| formula | space group | method | result |
|---|---|---|---|
| CsNa₂PSe₄ | No. 121 | DFT-r2SCAN | C33 26.68 GPa; C44 6.23 GPa; polycrystalline Poisson's ratio ν (Hill average) 0.317; polycrystalline longitudinal sound velocity 3.050 km/s; polycrystalline transverse sound velocity 1.578 km/s; θD from the mean sound velocity 167.0 K |
| Al₂SSe₂ | No. 164 | rev-vdW-DF2 | C33 41.46 GPa; C44 6.64 GPa; polycrystalline Poisson's ratio ν (Hill average) 0.298 |
| CaNiN | No. 131 | DFT-HSE06 | C33 154.1 GPa; C44 44.76 GPa; polycrystalline Poisson's ratio ν (Hill average) 0.283; polycrystalline longitudinal sound velocity 6.741 km/s; polycrystalline transverse sound velocity 3.710 km/s; θD from the mean sound velocity 503.6 K |
| Mo₃Al₄ | No. 139 | DFT-PBEsol | C33 243.5 GPa; C44 116.7 GPa; polycrystalline Poisson's ratio ν (Hill average) 0.307 |